| crystal | symmetry | case | functional | result | measured |
|---|---|---|---|---|---|
| Cu2Na | Fd-3m | - | WC | electronic density of states near the Fermi level (within about 0.2 eV) 0.273 states/eV per atom | - |
| wurtzite cadmium sulphide | - | +4.5% biaxial strain in the (0001) plane | PBEsol on HSE06 bands + SOC | isotropic average of the electron mobility at T = 300 K 323.6 cm²/Vs; electron mobility at 300 K averaged over directions in the strained plane 340.8 cm²/Vs; 300 K electron mobility, perpendicular to the plane of strain 289.3 cm²/Vs; Tr(μ_h)/3 at T = 300 K 25.32 cm²/Vs; mean in-plane hole mobility at 300 K (plane of strain) 16.60 cm²/Vs; component of the hole mobility tensor normal to the strained plane at 300 K 42.77 cm²/Vs | unstrained CdS (P63mc): electron mobility = 0.035 m²/(V s); unstrained CdS (wurtzite, P63mc): hole mobility = 50 cm²/(V s) (300 K) |
| Pd2Pt | P-3m1 | - | GGA-PBEsol | ρλ figure of merit for basal-plane transport 4.255 10⁻¹⁶ Ω m²; c-axis resistivity scaling figure of merit (ρ_0λ) 4.603 10⁻¹⁶ Ω m² | - |
| CMoN2Nb3 | Imm2 | - | GGA-PBEsol | electronic density of states near the Fermi level (within about 0.2 eV) 0.383 states/eV per atom; shear modulus (VRH average) 170.1 GPa; Young's modulus E in the Hill approximation 429.7 GPa; Voigt-Reuss-Hill Poisson ratio ν_VRH 0.263; longitudinal wave velocity of the polycrystalline aggregate 7.899 km s⁻¹; transverse elastic wave velocity in the polycrystal 4.479 km s⁻¹ | - |